Calculated properties

DFT (PBEsol) gives a single Cu adatom on Co_1ML/Cu(100) (pseudomorphic) (remark: the added element's arrangement is assumed) a ΔEex (exchange with a surface atom) of -0.250 eV.
r2SCAN+rVV10 predicts that a lone Ru adatom on the In-alloyed Mo(110) surface, with In in 25% of top-layer sites (remark: the added element's arrangement is assumed) has a ΔEex (exchange with a surface atom) of -0.653 eV.